Computed values

Formula, Symmetry, Case, Functional, Remark, Result
diamond (C), -, substitutional Mo dopant, DD-RSH-CAM, -, lowest stable charge state q -1 e
clean Co(0001) surface, -, "reaction [C5H14NSi]* + MoO2Cl2 → Cl* + [C5H14NSi]MoO2Cl* at a full inhibitor layer of (dimethylamino)trimethylsilane (bound by SiMe3(NMe2) → SiC5H14N* + ½ H2; 2.0 per nm²), lateral cell area 1.47 nm², under 10 Pa of gas", transition-state theory on optB88-vdW//r2SCAN+rVV10, not checked against measurements; an upper limit; with estimated vibrations, log10 of the reactive sticking probability at 400 °C 0.0
non-crystalline HfO2 with 6.7 surface OH groups per square nanometer, -, "reaction O-[C5H13O2Si]* + Hf(OtBu)4 → O-Hf(OtBu)3* + [C5H13O2Si]OtBu* (Hf(OtBu)4 = tetrakis(tert-butoxo)hafnium) at a full inhibitor layer of trimethoxy(propyl)silane (bound by Si(nPr)(OMe)3 + H* → SiC5H13O2* + CH4O; 2.5 per nm²), less one molecule per cell,, A = 1.19 nm² per cell", rev-vdW-DF2//r2SCAN+rVV10, not checked against measurements; one patch of a glass that a learned potential made, reaction energy from the separated reactants to the adsorbed products 0.97 eV
clean Ru(0001) surface, -, "reaction Ru(EtCp)2 → C14H17Ru* + H* (by C-H scission; Ru(EtCp)2 = bis(ethylcyclopentadienyl)ruthenium) at a full inhibitor layer of butanoic acid (bound by nPrCOOH → C4H7O2* + ½ H2; 6.3 per nm²), less one molecule per cell,, lateral cell area 1.57 nm², under 10 Pa of gas", transition-state theory on optB88-vdW//r2SCAN+rVV10, "not checked against measurements; an unconfirmed saddle; the inhibitors move aside, over an unknown barrier; with estimated vibrations", Arrhenius activation energy for reaction from the adsorbed state (250 °C) 2.12 eV; log10 of the rate constant from the adsorbed state in s⁻¹ at 250 °C -7.6; log10 of the backward rate constant (s⁻¹) at 250 °C 8.5; log10 of the reactive sticking probability at 250 °C -20.2
"layered hexagonal GaN alloyed with La (8.33% of the cation sublattice), flat layers imposed", -, "pinned to the wurtzite polymorph's (0001) surface mesh, biaxial in-plane strain of 0%, cation disorder from a single Ga44La4N48 SQS", r2SCAN+rVV10, -, "ECN(Ga) 3.2; d_mean(Ga), bond length 1.871 Å; ECN(La) 3.8; d_mean(La), bond length 2.293 Å; ECN(N) 3.0; d_mean(N), bond length 1.870 Å"
AP-stacked bilayer SnSe2 along the sliding path from AbC AcB to AbC BaC, -, "-2% equibiaxial strain, bottom-up stacking notation, uppercase anions", rev-vdW-DF2, not checked against measurements; sensitive to the choice of valence shells, binding energy per area between adjacent layers 18.65 meV/Å²; sliding energy barrier 21.55 meV per unit cell; interlayer sliding barrier per unit area 1.759 meV/Å²; maximum interlayer shear stress 409 MPa
gaseous Hf(OMe)4(CO)⁺, -, "doublet, cation of: carbonyltetramethoxohafnium", ωB97X-D3(BJ), -, maximum O–Hf–O valence angle 121 deg
bcc Mo(211) surface with one Cl adatom per surface cell, -, surface cell area 146 Å², PBEsol + Boltzmann transport, the same calculation in r2SCAN missed its lab check, "degree of diffuse electron scattering, 1 - p (0 when purely specular) 0.503; current-direction-averaged slope of film resistivity versus inverse thickness per surface, thick-film limit 5.60 μΩ cm nm; thickness-normalised excess resistivity Δρ·d for one surface of a thick film, current in the [1-1-1] direction 4.74 μΩ cm nm; thickness-normalised excess resistivity Δρ·d for one surface of a thick film, current in the [01-1] direction 6.45 μΩ cm nm; cross section for diffuse scattering per defect 11.0 Å²; surface-defect resistivity increase times thickness, referred to the clean surface, per 1 nm⁻² of defects 1.23 μΩ cm nm"
gaseous AuF2, -, name: gold difluoride, B2GP-PLYP-D3(BJ)//ωB97X-D3(BJ), not checked against measurements, first VDE of the corresponding monoanion 4.66 eV
pair of neutral S atoms in vacuum, -, for the lowest-energy unrestricted determinant found, scalar-relativistic r2SCAN, -, expectation value of the total spin-squared operator S² at r = 1 Å 2.01; expectation value of the total spin-squared operator S² at r = 1.1 Å 2.01; expectation value of the total spin-squared operator S² at r = 1.2 Å 2.01; expectation value of the total spin-squared operator S² at r = 1.3 Å 2.01; expectation value of the total spin-squared operator S² at r = 1.4 Å 2.01; expectation value of the total spin-squared operator S² at r = 1.5 Å 2.01
alpha-quartz SiO2, "P3221, trigonal", "Ge dopant on a Si site adjacent to a C dopant on a Si site, charge state 0, C1 symmetry", PBEsol at r2SCAN's lattice, -, average C–O bond length over 4 bonds to the defect C 1.394 Å
Cl atom loss from gaseous NFCl2 to form NFCl, -, -, B2GP-PLYP-D3(BJ)//ωB97X-D3(BJ), not checked against measurements, bond dissociation energy (BDE) at 0 K 1.39 eV
amorphous In-Ga-Zn oxide (In:Ga:Zn = 3:2:1), -, "Zn atom (bonded to 4 O and 2 H; to 4 O without the defect; 1.89 Å from the defect) at an O vacancy holding two H (charge 0; as two H on metals; the missing O was bonded to 2 In, 1 Ga and 1 Zn; nearest metals Zn at 1.9 Å, Ga at 2.1 Å, In at 2.5 Å, In at 3.1 Å and In at 3.6 Å)", r2SCAN, such values missed their lab check; a learned potential made the glass, ⁶⁷Zn NQCC (C_Q) 17.2 MHz; EFG asymmetry parameter η 0.69
SiHF* → SiF* + H* on Ir(111), -, -, rev-vdW-DF2, not checked against measurements, reaction energy with each species adsorbed separately -0.87 eV
gas-phase dissociation AsCl2(SMe) → AsCl2 + SMe, -, -, ωB97M-V//ωB97X-D3(BJ), not checked against measurements, bond dissociation energy (BDE) at 0 K 2.46 eV
one excess Ba atom in hydrogenated a-SiCN at 39 at.% H, -, "for q = 0, averaged over cells with only the lowest-energy site of each counted", r2SCAN, the glass is a bond-switching model, Bader charge on the Ba atom 1.53 e; net spin moment 0 μB